[r²SCAN+rVV10] amorphous TiO2 surface bearing 4.1 OH groups per nm², MoO2Cl2 adsorbed on a full inhibitor layer of acetylacetone (enol) (bound by Hacac + OH* → C5H7O2* + H2O; 2.0 per nm²), less one molecule per cell,, supercell area of 1.46 nm² (remark: a better pose may have been missed; one patch of a glass that a learned potential made): closest approach of the molecule's Cl to any surface H atom = 2.57 angstrom, closest approach of the molecule's O to any surface Ti atom = 2.14 angstrom, closest approach of the molecule's Mo to any surface O atom = 2.15 angstrom, Δz of the precursor's Mo from the undisturbed layer's top heavy atom, positive above it = -1.0 angstrom, net Bader charge of the adsorbed molecule = -0.12 e
[r2SCAN meta-GGA] Al7GaN8 (#8), cobalt interstitial defect (Co_i), chemically ordered alloy (remark: this charge state isn't settled): Bader charge on Co for defect charge state q = +2 = 0.66 e
[RPBE ΔSCF on r²SCAN+rVV10 geometries] bare RuAl(110), surface Ru atom (bonded to 6 Al and 4 Ru, and to O of the adsorbate; level with the adsorbate-free surface's top heavy atom) beside intact adsorbed Ti(OMe)4, coverage 1.00 per nm² (remark: its lab check passed, but had no case like this; its calibration, in a metal, may not carry over): Fermi-referenced Ru 3d5/2 XPS binding energy calibrated to a single measured peak = 278.87 eV
[r2SCAN meta-GGA] m-HfO2(001) between two Ti3AlC(001) contacts, Al atom (bonded to 1 O at 1.90 Å and 7 Ti at 2.73 to 3.10 Å; in the electrode's outer plane) in a stack (remark: one small model of the interface; the stack's own moments are left out): Bader partial charge q of aluminum (ground state) = -0.22 e
[transition-state theory on r²SCAN+rVV10] amorphous SiO2 with 4.1 F per nm², reaction F* + aniline → NHPh* + HF, 1.45 nm² cell, gas at 10 Pa (remark: this method missed its lab check on sticking probabilities; one patch of a glass that a learned potential made; the slab has a lower form): Arrhenius activation energy E_a with the adsorbed state as initial state, T = 250 °C = 1.31 eV, log10(A / s⁻¹) for the reaction from the adsorbed state at 250 °C = 11.7, log10 k_fwd (k_fwd in s⁻¹, adsorbed reactant) at 250 °C = -0.9, log10 k_r (reverse reaction, k_r in s⁻¹) at 250 °C = 9.1, log10 of the reactive sticking probability at 250 °C = -12.2
[r2SCAN meta-GGA] low-density a-InGaZnO4 (ρ = 5.24 g/cm³), O atom (bonded to 2 In and 1 Ga; 3.92 Å from the defect) at interstitial H (charge -1; as H on metal; nearest metals In at 1.8 Å, Zn at 2.7 Å, Zn at 2.7 Å, Ga at 2.9 Å and Ga at 3.3 Å) (remark: not checked against measurements; a learned potential made the glass; usually not the lowest form at this charge; without the cell's charged background, about 0.2 eV higher per unit of positive charge; with the core hole its sign may differ): initial-state contribution to the O 1s binding energy shift from the average over O atoms in the defect-free film = -0.25 eV, ΔE_B(O 1s, initial state) with respect to the same site in the defect-free cell = -0.35 eV
[scalar-relativistic CCSD(T)] isolated neutral Mo–I atom pair, lowest state found, E(AB) − E(A) − E(B) (remark: not checked against measurements): E_int at R = 0.35 Å = 8587.2 eV, E_int at R = 0.4 Å = 5909.6 eV, E_int at R = 0.45 Å = 4257.3 eV, E_int at R = 0.5 Å = 3170.3 eV, E_int at R = 0.6 Å = 1824.8 eV, E_int at R = 0.7 Å = 1057.7 eV
[r2SCAN meta-GGA] symmetric TaN(001)/a-Al2O3/TaN(001) capacitor structure (remark: one small model of the interface): interfacial electron transfer into the electrode per unit area (Bader charge analysis) = -0.40 per nm²